Computed values

MeNHNH2 adsorbed on hydroxylated α-Al2O3(0001), with 15.3 bridging OH per nm², molecular adsorbate, areal density 0.73 nm⁻² | r2SCAN+rVV10 | net QTAIM charge of the adsorbate: 0.04 e | vacuum energy level shift on adsorption: -0.39 eV
Ru(PhEt)(chd) adsorbed on Ru(0001) precovered with 5.0 H per nm², 1.59 nm² cell, PhEt: ethylbenzene, chd: 1,3-cyclohexadiene | rev-vdW-DF2 (remark: the search may have missed a lower arrangement of the layer) | net atoms-in-molecules (AIM) charge of the adsorbate: -0.05 e | work function shift upon adsorption: -1.30 eV | highest harmonic vibrational frequency of the adsorbate: 3082 1/cm
atomic H adsorbed on Ir(111) precovered with 3.9 F per nm², 1.03 nm² cell | rev-vdW-DF2 | net atoms-in-molecules (AIM) charge of the adsorbate: -0.01 e | work function shift upon adsorption: -0.02 eV | highest harmonic vibrational frequency of the adsorbate: 2133 1/cm
HCOO adsorbed on the (110) face of molybdenum already covered with 2.3 cyclopentadienyl ligands per square nanometer, in-plane cell area 1.75 nm² | rev-vdW-DF2 | net atoms-in-molecules (AIM) charge of the adsorbate: -1.34 e | work function shift upon adsorption: 0.12 eV | highest harmonic vibrational frequency of the adsorbate: 2957 1/cm
Mo(NtBu)2(NMe2)2 adsorbed on α-cristobalite SiO2(101) with 2.4 OSiMe3 and 2.4 OH per nm², molecular adsorbate, areal density 0.61 nm⁻² | r2SCAN+rVV10 (remark: one of several forms of this termination) | net QTAIM charge of the adsorbate: 0.02 e | vacuum energy level shift on adsorption: 0.03 eV
CH$_{3}$NC(CH$_{3}$)O on the (111) surface of rhodium | rev-vdW-DF2 | net atoms-in-molecules (AIM) charge of the adsorbate: -0.37 e | work function change upon adsorption at one adsorbate per 1.01 nm²: -1.00 eV | highest harmonic vibrational frequency of the adsorbate: 3066 1/cm
Ti(cyclo[CCHCHCHCH])Cl3 adsorbed on N/Ti-terminated TiN(100) | rev-vdW-DF2 | net atoms-in-molecules (AIM) charge of the adsorbate: -1.22 e | work function change upon adsorption at one adsorbate per 1.07 nm²: 1.32 eV | highest harmonic vibrational frequency of the adsorbate: 3113 1/cm
MeCHO adsorbed on Si(100)-(2×1), with one OH and one H on each dimer, and every OH on the same side of the row, molecular adsorbate, areal density 0.85 nm⁻² | r2SCAN+rVV10 (remark: at best metastable, as a reacted form is lower in r2SCAN+rVV10) | net QTAIM charge of the adsorbate: 0.02 e | vacuum energy level shift on adsorption: -0.14 eV
SiHI adsorbed on the Co/Si termination of CoSi(100) | rev-vdW-DF2 (remark: a bond is so stretched that an adsorbate may be little more than its pieces) | net atoms-in-molecules (AIM) charge of the adsorbate: -0.07 e | work function change upon adsorption at one adsorbate per 1.17 nm²: 0.10 eV | highest harmonic vibrational frequency of the adsorbate: 1694 1/cm
cyclo[C(O)CH$_{2}$CH$_{2}$CHCHCH$_{2}$CH$_{2}$CH](ads) on Cu(111) | rev-vdW-DF2 | net atoms-in-molecules (AIM) charge of the adsorbate: -0.44 e | work function change upon adsorption at one adsorbate per 0.9 nm²: -1.09 eV | highest harmonic vibrational frequency of the adsorbate: 3003 1/cm
SiH$_{2}$Cl on the (110) surface of tungsten | rev-vdW-DF2 (remark: some starts fell apart, so it may be short-lived) | net atoms-in-molecules (AIM) charge of the adsorbate: -0.57 e | work function change upon adsorption at one adsorbate per 1.14 nm²: 0.13 eV | highest harmonic vibrational frequency of the adsorbate: 1568 1/cm
SiHI$_{2}$/TiSi$_{2}$(021) adsorption system (C49 phase, Si outermost layer, axes ordered a < c < b) | rev-vdW-DF2 (remark: the surface itself rearranges; some starts fell apart, so it may be short-lived) | net atoms-in-molecules (AIM) charge of the adsorbate: -0.71 e | work function change upon adsorption at one adsorbate per 1.36 nm²: -0.49 eV | highest harmonic vibrational frequency of the adsorbate: 2097 1/cm
Si(OEt)4 adsorbed on bare anatase TiO2(101), molecular adsorbate, areal density 0.52 nm⁻² | r2SCAN+rVV10 (remark: at best metastable, as a reacted form is lower in r2SCAN+rVV10) | net QTAIM charge of the adsorbate: 0.09 e | vacuum energy level shift on adsorption: -0.63 eV
WCl$_{6}$ on amorphous HfO$_{2}$ with 6.7 OH/nm², molecular adsorbate, areal density 0.84 nm⁻² | r2SCAN+rVV10 (remark: one small patch, and a learned potential made the glass; at best metastable, as a reacted form is lower in r2SCAN+rVV10; a bond of the surface opens) | net QTAIM charge of the adsorbate: -0.54 e | vacuum energy level shift on adsorption: 1.57 eV